DFT results

Formula & System & Method & Remark & Average Hf-F bond length to the surface before the kick [Å] & Hf-F bond length within the group before the kick [Å] & net charge of the group from Bader analysis before the impulse [e] & Initial Bader charge of the Hf recoil atom [e] & Mean Bader charge on the bonded F neighbors before the kick [e] \\
\hline
a-HfO2, initially bare, with O swapped for 2 F at 7.5 nm⁻² & recoil ejection of HfF from the surface, whole HfF group kicked along the outward surface normal, 6 Hf–F bonds to the surface, group's Hf atom 1.82 Å below the topmost atom, 1.19 nm² cell, 0 K & r2SCAN & a learned potential made the glass & 2.10 & 1.86 & 2.17 & 2.80 & -0.74 \\